Calculated properties

1. reaction Ru(acac)2(CO)2* → Ru(acac)(CO)2* + acac* on Ru(0001) precovered with 1.9 acac per nm², 1.59 nm² cell, acac: acetylacetonate: RPBE//rev-vdW-DF2 (remark: a lower path may have been missed; DFT didn't follow the whole path; the reactant is unbound in this method, so this means little) transition-state energy relative to the adsorbed reactant 0.89 eV
2. interstitial H atom in the vicinity of the a-HfO2/a-InGa3Zn2O8 interface, d = 3.4 Å from interface 2 into a-HfO2, bonding: 1 O (q = +1), 2 Hf (q = -1): HSE06 (remark: one site in one model; this method missed its lab check) effective correlation energy U_eff at charge state 0 -3.24 eV
3. ScAl3 [Pm-3m, No. 221], magnesium on a scandium site at a coherent twin boundary (CTB) on (111), mirror-related twin domains, vs. its bulk position: r2SCAN (VASP) (remark: not checked against measurements) E_seg (0.0 Å from the fault midplane, coordinated by 12 Al) -0.129 eV, E_seg (2.3 Å from the fault midplane, coordinated by 12 Al) -0.095 eV, E_seg (4.7 Å from the fault midplane, coordinated by 12 Al) 0.014 eV
4. SiBrI3 adsorbed on Si-terminated tetragonal WSi2(112): rev-vdW-DF2 (remark: this method missed its lab check on binding energies; an adsorbate has partly split; some starts fell apart, so it may be short-lived) free energy of adsorption with harmonic vibrational contributions at 200 °C and 10 Pa -0.85 eV, free energy of adsorption with harmonic vibrational contributions at 300 °C and 10 Pa -0.60 eV, free energy of adsorption with harmonic vibrational contributions at 400 °C and 10 Pa -0.35 eV
5. CH3C(CH3)NH adsorbed on Mo(110): rev-vdW-DF2 (remark: this method missed its lab check) binding energy to the surface (negative if bound) -2.10 eV, ΔE_form with CH4, NH3 and H2 gases as the energy reference 1.03 eV
6. CF2O(ads) → CF2(ads) + O(ads) on the Rh(111) surface: harmonic transition-state theory on RPBE//rev-vdW-DF2 (remark: the reactant is unbound in this method, so this means little) log10(kf/s⁻¹) at 200 °C 3.2, log10(kf/s⁻¹) at 300 °C 5.0, log10(kf/s⁻¹) at 400 °C 6.2
7. amorphous In-Ga-Zn oxide (In:Ga:Zn = 1:3:2), Ga atom (bonded to 4 O; 2.66 Å from the defect) at an O vacancy holding one H (charge +1; as H on metal; the missing O was bonded to 1 In, 1 Ga and 1 Zn; nearest metals Zn at 1.8 Å, In at 2.2 Å, Ga at 2.7 Å, Zn at 3.3 Å and Zn at 3.7 Å): HSE06 on r2SCAN geometries (remark: such values missed their lab check; a learned potential made the glass) NQCC C_Q for Ga-71 19.4 MHz
8. polar orthorhombic (Pca21) ZrO2 with La on 12.5% of the cation sites and Ta on 12.5% of the cation sites, no applied stress, random alloy modelled by one Zr24La4Ta4O64 SQS, single-domain, axis convention: 1 the longest axis, 3 parallel to P on the fluorite-referenced branch: r2SCAN (remark: not checked against measurements; the polar phase is strongly distorted) piezoelectric coefficient e31 -2.13 C/m2, piezoelectric coefficient e32 -1.23 C/m2, piezoelectric coefficient e15 -0.63 C/m2, piezoelectric coefficient e24 0.54 C/m2
9. β-Si3N4 [P63/m, No. 176], Au replacing Si, charge -2, spin 1/2, about C1 symmetry, nucleus: Si with 4 N at 1.66 to 1.75 Å, 3.17 Å from the atom with the most spin: PBEsol on HSE06 geometries net spin within the atom's Voronoi cell 0.005 electrons
10. Bi2Pd3S2 [C2/m, No. 12], structure relaxed with r2SCAN, axes chosen so that a > b > c: LAK + Boltzmann transport with a constant relaxation time (remark: the same calculation in r2SCAN missed its lab check on Hall coefficients for a constant mean free path; so anisotropic that a polycrystal's value can lie far from the mean) direction-averaged initial slope dρ_H/dB of the ordinary Hall resistivity at 295 K (negative if electron-like) 4.04 ×10⁻¹⁰ m³/C
11. gas-phase reaction CrO2Cl2 + H2O → CrO2Cl(OH) + HCl: CCSD(T)//PBE0-D3(BJ) (remark: not checked against measurements; the program warned about an electronic state) reaction enthalpy ΔHr at T = 298 K 16.8 kJ mol⁻¹
12. OH-covered Co/Si-terminated CoSi2(110), surface cell area 1.21 nm²: r2SCAN+rVV10//rev-vdW-DF2 (remark: not checked against measurements) average formation energy per adsorbed species at 0.8 per square nanometre, relative to H2O and H2 in the gas phase -1.12 eV, average formation energy per adsorbed species at 3.3 per square nanometre, relative to H2O and H2 in the gas phase -1.14 eV, average formation energy per adsorbed species at 8.2 per square nanometre, relative to H2O and H2 in the gas phase -1.09 eV, average formation energy per adsorbed species at 13.2 per square nanometre, relative to H2O and H2 in the gas phase -1.01 eV